ferroelectric orthorhombic HfO2, Si_Hf-La_Hf complex, charge 0, spin 1/2, about C1 symmetry, nucleus: O with 1 Si at 1.70 Å, 1 Hf at 2.23 Å and 1 La at 2.59 Å, 2.09 Å from the atom with the most spin; hybrid DFT (HSE06) (remark: a lower, rearranged state exists; the electron may be partly the host's own); ¹⁷O Fermi contact term: -83.1 MHz; ¹⁷O anisotropic hfi parameter (A∥ − a)/2: -50.9 MHz; ¹⁷O quadrupolar coupling constant CQ: 6.29 MHz; η: 0.04; N↑ − N↓ in the atom's Voronoi cell: 0.302 electrons; spin-up minus spin-down s occupation in the atom's PAW sphere: 0.012 electrons
alpha-Al2O3, F_O-C_O complex, charge 0, spin 1/2, about C1 symmetry, nucleus: O with 4 Al at 1.88 to 1.98 Å, 2.66 Å from the atom with the most spin; r2SCAN on HSE06 geometries (remark: in a test radical the isotropic part was over 25% off the all-electron value); ¹⁷O Fermi contact term: -36.9 MHz; ¹⁷O anisotropic hfi parameter (A∥ − a)/2: -6.82 MHz
alpha-quartz SiO2 (P3_221, trigonal), Sn_Si-S_O complex, charge +1, spin 1/2, about C1 symmetry, nucleus: O with 1 Si at 1.62 Å and 1 Sn at 1.91 Å, 3.04 Å from the atom with the most spin; r2SCAN on HSE06 geometries (remark: in a test radical the isotropic part was over 25% off the all-electron value); ¹⁷O Fermi contact term: -9.38 MHz; ¹⁷O anisotropic hfi parameter (A∥ − a)/2: -6.82 MHz
m-ZrO2, V_O-Ca_Zr complex, charge -1, spin 1/2, on the O site with 3 Zr at a mean 2.09 Å, about C1 symmetry, nucleus: O with 4 Zr at 2.10 to 2.27 Å, 4.97 Å from the atom with the most spin; DD-PBE0 on HSE06 geometries; ¹⁷O Fermi contact term: -6.62 MHz; ¹⁷O anisotropic hfi parameter (A∥ − a)/2: -1.32 MHz; ¹⁷O quadrupolar coupling constant CQ: -0.75 MHz; N↑ − N↓ in the atom's Voronoi cell: 0.010 electrons
beta-Ga2O3 (C2/m), Sr on Ga's site, charge +2, spin 3/2, on the Ga site with 6 O at a mean 2.00 Å, about Cs symmetry, nucleus: O with 3 Ga at 1.92 to 2.07 Å, 5.18 Å from the atom with the most spin; DD-PBE0 on HSE06 geometries (remark: a lower, rearranged state exists; a state with opposed spins is lower; the ground state is unsure); ¹⁷O Fermi contact term: -28.3 MHz; ¹⁷O anisotropic hfi parameter (A∥ − a)/2: -23.5 MHz; ¹⁷O quadrupolar coupling constant CQ: -3.25 MHz; N↑ − N↓ in the atom's Voronoi cell: 0.431 electrons